DFT results

DFT-r2SCAN gives Ti2InGe (P4/mmm) a reflectance at 589 nm of 59.90 %, a refractive index at 589 nm of 2.802, an extinction coefficient at 589 nm of 3.673, a refractive index at 193 nm of 1.199 and an extinction coefficient at 193 nm of 2.800.
HSE06+D3(BJ) predicts that carbon ditelluride (R-3c) (remark: doubtful: it includes the strain energy of another functional's geometry) has an energy of formation of 1.31 eV/atom.
DFT-r2SCAN gives MnCo₃Ni₁₂ (P4/mmm) (remark: doubtful: the cell isn't fully relaxed) a volume of 10.8 Å³/atom.
DFT-r2SCAN predicts that Ca2V3O8 (C2/m) (+0.75% biaxial strain in the (001) plane) has a volume of 11.9 Å³/atom.
r²SCAN+rVV10 predicts that RuCu₄Ag₄ (I4/mmm) (remark: doubtful: it includes the strain energy of another functional's geometry) has an energy of formation of 0.30 eV/atom.
DFT-r2SCAN gives Sn₅SiGe₆ (P3m1) (-1% isotropic strain within the (0001) plane) a volume of 27.1 Å³/atom.
MS1 predicts that Fe₄Co₈Ga₃Si (Pm-3m) has a net moment of 1.31 μB/atom.
DFT-HSE06 gives W4C3 (R-3m) an elastic constant C33 of 570.3 GPa, an elastic constant C44 of 145.4 GPa, a Poisson's ratio (Hill average) of 0.309, a longitudinal speed of sound in a polycrystal of 5.708 km/s, a transverse speed of sound in a polycrystal of 2.999 km/s and an elastic Debye temperature of 446.1 K.
DFT-PBEsol predicts that Ga₃B₃As₄Sb₂ (P3m1) (-3.6% (0001) biaxial strain, out-of-plane dimension fixed) has an energy relative to the unstrained cell of 30.50 meV/atom and a mean in-plane stress, positive in tension of -7.202 GPa.
AM05 predicts that Ca₂Ir₄ZnSi₃ (P-4m2) has a density of states within about 0.2 eV of the Fermi level of 0.315 states/eV per atom.
DFT-HSE06 gives Cu3InSb2 (Cmcm) (remark: doubtful: it includes the strain energy of another functional's geometry) an energy of formation of -0.03 eV/atom.
mTASK predicts that ordered GaP₀.₄As₀.₂Sb₀.₄ (I-4m2) has a hole mass (harmonic mean over directions) of 0.160 m_e.